First-principles data

We ran r2SCAN+rVV10 on a shorted capacitor of wurtzite Al0.75Sc0.25N (0001) between Si-ended NiSi2(111) electrodes (8 cation planes thick, ordered alloy with zigzag chains of the rarer cation, fluorite-type NiSi2 strained to fit the film, abrupt single-domain model, planes counted from the interface that the polarization points away from) (remark: not checked against measurements) and found that its density of states at the Fermi level in cation plane 7 is 0.0024 per eV per cation and its density of states at the Fermi level in cation plane 8 is 0.019 per eV per cation. When a shorted capacitor of wurtzite AlN (0001) between Ni-ended NiAl(001) electrodes (8 cation planes thick, CsCl-type NiAl strained to fit the film, abrupt single-domain model, planes counted from the interface that the polarization points away from) is calculated with r2SCAN+rVV10 (remark: not checked against measurements; the electrode is strained by up to 6.0%), the density of states at the Fermi level in cation plane 7 is 0.0076 per eV per cation and the density of states at the Fermi level in cation plane 8 is 0.015 per eV per cation. When a shorted capacitor of wurtzite Al0.67Sc0.33N (0001) between Au(111) electrodes (8 cation planes thick, ordered alloy with zigzag chains of the rarer cation, fcc Au strained to fit the film, abrupt single-domain model, planes counted from the interface that the polarization points away from) is calculated with r2SCAN+rVV10 (remark: not checked against measurements; an electrode reconstructed), the density of states at the Fermi level in cation plane 7 is 0.0063 per eV per cation and the density of states at the Fermi level in cation plane 8 is 0.035 per eV per cation. We ran r2SCAN+rVV10 on an orthorhombic (Pca2_1) Hf0.5Zr0.5O2(001) ferroelectric capacitor with Mo-terminated MoN(0001) electrodes at zero bias (8 cation planes thick, ordered alloy, NiAs-type MoN strained to fit the film, abrupt single-domain model, polarization counted from cubic fluorite, planes counted from the interface that the polarization points away from) (remark: not checked against measurements; the electrode is strained by up to 8.1%) and found that its density of states at the Fermi level in cation plane 7 is 0.0056 per eV per cation and its density of states at the Fermi level in cation plane 8 is 0.15 per eV per cation. When a SrRuO3/t-KNbO3 (P4mm)/SrRuO3 (001) junction with RuO2-terminated electrodes at zero bias (short circuit) (17 cation planes thick, ending in KO, cubic perovskite SrRuO3 strained to fit the film, abrupt single-domain model, planes counted from the interface that the polarization points away from) is calculated with r2SCAN+rVV10 (remark: not checked against measurements), the density of states at the Fermi level in cation plane 7 is 2.6e-06 per eV per cation, the density of states at the Fermi level in cation plane 8 is 7.7e-06 per eV per cation, the density of states at the Fermi level in cation plane 9 is 3.4e-07 per eV per cation, the density of states at the Fermi level in cation plane 10 is 1.2e-05 per eV per cation, the density of states at the Fermi level in cation plane 11 is 1.3e-06 per eV per cation and the density of states at the Fermi level in cation plane 12 is 0.00021 per eV per cation. When a shorted capacitor of polar (Pca21) Hf0.5Zr0.5O2 (001) between Rh(110) electrodes (8 cation planes thick, ordered alloy, fcc Rh strained to fit the film, abrupt single-domain model, polarization counted from cubic fluorite, polarized from bottom to top, with one O vacancy in the outermost layer at the bottom interface, one per 79 Å², neutral cell, planes counted from the interface that the polarization points away from) is calculated with r2SCAN+rVV10 (remark: not checked against measurements), the density of states at the Fermi level in cation plane 7 is 0.0049 per eV per cation and the density of states at the Fermi level in cation plane 8 is 0.085 per eV per cation. When a shorted capacitor of wurtzite Al0.67Sc0.33N (0001) on Pt(111) and under Ti-ended TiN(111) (8 cation planes thick, ordered alloy with zigzag chains of the rarer cation, fcc Pt and rock-salt TiN strained to fit the film, abrupt single-domain model, polarized toward the top interface, planes counted from the interface that the polarization points away from) is calculated with r2SCAN+rVV10 (remark: not checked against measurements; the top electrode is strained by up to 5.6%), the density of states at the Fermi level in cation plane 7 is 0.010 per eV per cation and the density of states at the Fermi level in cation plane 8 is 0.039 per eV per cation. When the Cr(111)/w-Al0.75Sc0.25N(0001)/Cr(111) capacitor in short circuit (8 cation planes thick, ordered alloy with zigzag chains of the rarer cation, bcc Cr strained to fit the film, abrupt single-domain model, planes counted from the interface that the polarization points away from) is calculated with r2SCAN+rVV10 (remark: not checked against measurements; the electrode is strained by up to 7.1%; an electrode reconstructed), the density of states at the Fermi level in cation plane 7 is 0.0056 per eV per cation and the density of states at the Fermi level in cation plane 8 is 0.042 per eV per cation. We ran r2SCAN+rVV10 on the Al(111)/w-Al0.67Sc0.33N(0001)/Al(111) capacitor in short circuit (10 cation monolayers, alloy ordered with zigzag chains of the minor cation, misfit taken up by straining the fcc Al, atomically abrupt interfaces, no domain walls, numbering starts at the interface with negative polarization charge) (remark: not checked against measurements; an electrode reconstructed) and found that its density of states at the Fermi level in cation plane 7 is 0.00020 per eV per cation, its density of states at the Fermi level in cation plane 8 is 0.0012 per eV per cation, its density of states at the Fermi level in cation plane 9 is 0.0086 per eV per cation and its density of states at the Fermi level in cation plane 10 is 0.069 per eV per cation. We ran r2SCAN+rVV10 on a polar tetragonal (P4mm) PbTiO3(001) slab between the (001) faces of two short-circuited platinum electrodes (17 cation planes thick, ending in PbO, fcc Pt strained to fit the film, abrupt single-domain model, planes counted from the interface that the polarization points away from) (remark: not checked against measurements) and found that its density of states at the Fermi level in cation plane 7 is 7.9e-06 per eV per cation, its density of states at the Fermi level in cation plane 8 is 2.4e-06 per eV per cation, its density of states at the Fermi level in cation plane 9 is 7.6e-07 per eV per cation, its density of states at the Fermi level in cation plane 10 is 1.4e-06 per eV per cation, its density of states at the Fermi level in cation plane 11 is 2.7e-06 per eV per cation and its density of states at the Fermi level in cation plane 12 is 2.3e-05 per eV per cation. We ran r2SCAN+rVV10 on an orthorhombic (Pca2_1) Hf0.5Zr0.5O2(001) ferroelectric capacitor with Ti-terminated TiN(111) electrodes at zero bias (8 cation planes thick, ordered alloy, rock-salt TiN strained to fit the film, abrupt single-domain model, polarization counted from cubic fluorite, polarized from bottom to top, with one O vacancy between cation planes 4 and 5 from the bottom, on a site that is threefold in the bulk, one per 79 Å², neutral cell, planes counted from the interface that the polarization points away from) (remark: not checked against measurements; the film became distorted at an interface) and found that its density of states at the Fermi level in cation plane 7 is 0.061 per eV per cation and its density of states at the Fermi level in cation plane 8 is 0.32 per eV per cation. When a wurtzite-phase AlN (0001) layer between two grounded Ti-terminated TiN (111) contacts (d = 12 cation planes, B1-phase TiN strained to be commensurate with the film, one domain, abrupt junctions, P pointing toward higher plane numbers) is calculated with r2SCAN+rVV10 (remark: not checked against measurements), the density of states at the Fermi level in cation plane 7 is 5.8e-07 per eV per cation, the density of states at the Fermi level in cation plane 8 is 3.3e-06 per eV per cation, the density of states at the Fermi level in cation plane 9 is 2.5e-05 per eV per cation, the density of states at the Fermi level in cation plane 10 is 0.00015 per eV per cation, the density of states at the Fermi level in cation plane 11 is 0.0014 per eV per cation and the density of states at the Fermi level in cation plane 12 is 0.0037 per eV per cation. When a shorted metal-insulator-metal capacitor with VN(110) electrodes and a wurtzite AlN(0001) dielectric (d = 8 cation planes, B1-phase VN strained to be commensurate with the film, one domain, abrupt junctions, P pointing toward higher plane numbers) is calculated with r2SCAN+rVV10 (remark: not checked against measurements; the electrode is strained by up to 7.3%; an electrode reconstructed), the density of states at the Fermi level in cation plane 7 is 0.0018 per eV per cation and the density of states at the Fermi level in cation plane 8 is 0.0097 per eV per cation. We ran r2SCAN+rVV10 on a shorted capacitor of wurtzite Zn0.67Mg0.33O (0001) between N-ended TaN(111) electrodes (8 cation planes thick, ordered alloy with zigzag chains of the rarer cation, rock-salt TaN strained to fit the film, abrupt single-domain model, planes counted from the interface that the polarization points away from) (remark: not checked against measurements; an electrode reconstructed) and found that its density of states at the Fermi level in cation plane 7 is 0.00075 per eV per cation and its density of states at the Fermi level in cation plane 8 is 0.0078 per eV per cation. We ran r2SCAN+rVV10 on a wurtzite-phase AlN(0001) capacitor with IrO2-terminated SrIrO3(001) top and bottom electrodes shorted together (8 cation planes thick, cubic perovskite SrIrO3 strained to fit the film, single domain, planes counted from the interface that the polarization points away from) (remark: not checked against measurements; an electrode reconstructed; an interface reacted) and found that its density of states at the Fermi level in cation plane 7 is 0.00049 per eV per cation and its density of states at the Fermi level in cation plane 8 is 0.0027 per eV per cation. We ran r2SCAN+rVV10 on a SrRuO3/t-PbTiO3 (P4mm)/SrRuO3 (001) junction with RuO2-terminated electrodes at zero bias (short circuit) (17-cation-layer film, PbO termination, biaxial epitaxial strain of -2%, SrRuO3 (cubic perovskite) strained to the film lattice, abrupt monodomain model, polarization pointing from the first layer to the last) (remark: not checked against measurements) and found that its density of states at the Fermi level in cation plane 7 is 3.2e-07 per eV per cation, its density of states at the Fermi level in cation plane 8 is 2.9e-07 per eV per cation, its density of states at the Fermi level in cation plane 9 is 1.3e-06 per eV per cation, its density of states at the Fermi level in cation plane 10 is 2e-06 per eV per cation, its density of states at the Fermi level in cation plane 11 is 1.5e-05 per eV per cation and its density of states at the Fermi level in cation plane 12 is 6.8e-05 per eV per cation. When a wurtzite-phase AlN (0001) layer between two grounded O-terminated IrO2 (101) contacts (8 cation planes thick, rutile IrO2 strained to fit the film, single domain, polarized from bottom to top, with one N moved from the film's outermost layer into the electrode at the top interface, one per 50 Å², neutral cell, planes counted from the interface that the polarization points away from) is calculated with r2SCAN+rVV10 (remark: not checked against measurements; an electrode reconstructed; the vacancy moved or changed its form; the defect is spread over several sites), the density of states at the Fermi level in cation plane 7 is 0.0032 per eV per cation and the density of states at the Fermi level in cation plane 8 is 0.014 per eV per cation. We ran r2SCAN+rVV10 on a polar Pca2_1 Hf0.5Zr0.5O2(001) slab between the (111) faces of two molybdenum electrodes shorted together (8 cation planes thick, ordered alloy, bcc Mo strained to fit the film, abrupt single-domain model, polarization counted from cubic fluorite, planes counted from the interface that the polarization points away from) (remark: not checked against measurements; the electrode is strained by up to 6.3%; an electrode reconstructed) and found that its density of states at the Fermi level in cation plane 7 is 0.0096 per eV per cation and its density of states at the Fermi level in cation plane 8 is 0.19 per eV per cation. When a shorted capacitor of wurtzite Al0.67Sc0.33N (0001) between N-ended NbN(111) electrodes (8 cation planes thick, ordered alloy with zigzag chains of the rarer cation, rock-salt NbN strained to fit the film, abrupt single-domain model, planes counted from the interface that the polarization points away from) is calculated with r2SCAN+rVV10 (remark: not checked against measurements; the electrode is strained by up to 5.0%; an electrode reconstructed), the density of states at the Fermi level in cation plane 7 is 0.00095 per eV per cation and the density of states at the Fermi level in cation plane 8 is 0.0098 per eV per cation. We ran r2SCAN+rVV10 on a shorted capacitor of wurtzite Al0.67Sc0.33N (0001) between Ti-ended TiN(111) electrodes (8 cation planes thick, ordered alloy with zigzag chains of the rarer cation, at +1% biaxial strain, rock-salt TiN strained to fit the film, abrupt single-domain model, planes counted from the interface that the polarization points away from) (remark: not checked against measurements) and found that its density of states at the Fermi level in cation plane 7 is 0.0063 per eV per cation and its density of states at the Fermi level in cation plane 8 is 0.020 per eV per cation. We ran r2SCAN+rVV10 on a wurtzite-phase GaN (0001) layer between two grounded Si-terminated NiSi2 (111) contacts (8 cation planes thick, fluorite-type NiSi2 strained to fit the film, abrupt single-domain model, planes counted from the interface that the polarization points away from) (remark: not checked against measurements) and found that its density of states at the Fermi level in cation plane 7 is 0.0068 per eV per cation and its density of states at the Fermi level in cation plane 8 is 0.043 per eV per cation. We ran r2SCAN+rVV10 on a Pca21 HfO2(001) capacitor with NiO2-terminated LaNiO3(001) electrodes under short-circuit boundary conditions (8 cation planes thick, cubic perovskite LaNiO3 strained to fit the film, abrupt single-domain model, polarization counted from cubic fluorite, planes counted from the interface that the polarization points away from) (remark: not checked against measurements; the electrode is strained by up to 6.6%; an electrode reconstructed) and found that its density of states at the Fermi level in cation plane 7 is 0.0024 per eV per cation and its density of states at the Fermi level in cation plane 8 is 0.018 per eV per cation. When a shorted capacitor of wurtzite Al0.75Sc0.25N (0001) between Cu(111) electrodes (8 cation planes thick, ordered alloy with zigzag chains of the rarer cation, fcc Cu strained to fit the film, abrupt single-domain model, planes counted from the interface that the polarization points away from) is calculated with r2SCAN+rVV10 (remark: not checked against measurements), the density of states at the Fermi level in cation plane 7 is 0.0076 per eV per cation and the density of states at the Fermi level in cation plane 8 is 0.034 per eV per cation. When a wurtzite-phase Al0.67Sc0.33N (0001) layer between two grounded C-terminated TiC (111) contacts (8 cation planes thick, ordered alloy with zigzag chains of the rarer cation, rock-salt TiC strained to fit the film, single domain, planes counted from the interface that the polarization points away from) is calculated with r2SCAN+rVV10 (remark: not checked against measurements; the electrode is strained by up to 7.1%; an electrode reconstructed; an interface reacted), the density of states at the Fermi level in cation plane 7 is 0.0040 per eV per cation and the density of states at the Fermi level in cation plane 8 is 0.011 per eV per cation.